α-cristobalite SiO$_{2}$(101) with 4.9 single Si-OH groups per nm², reaction O-H* + V(NEtMe)4 → O-V(NEtMe)3* + HNEtMe (first ligand exchange), 1.63 nm² cell
functional: r2SCAN+rVV10
remark: this method missed its lab check on barriers; a barrierless path may exist; a higher saddle may lie on the way; the saddle covers only a later part of the step
E$_{act}$, measured from the start of the reaction coordinate: 0.08 eV
E$_{TS}$ relative to separated reactants: -1.18 eV

(100) germanium with a 2×1 dimer reconstruction and every dimer atom singly H-terminated, etch step (*Ge)2(*GeH)Ge• + CCl4(g) → (*Ge)2(*GeH)GeCl + CCl3(g) (the dangling bond taking Cl from CCl4), 1.28 nm² cell
functional: RPBE//r2SCAN+rVV10
remark: r2SCAN+rVV10 missed its lab check on barriers; semilocal DFT tends to lower or remove radicals' barriers
ΔE‡ relative to the adsorbed reactants: 0.06 eV
TS energy relative to isolated reactants: 0.19 eV
reverse barrier from the adsorbed products: 0.82 eV
overall activation energy (maximum energy rise from any state to any later state, desorption included): 0.19 eV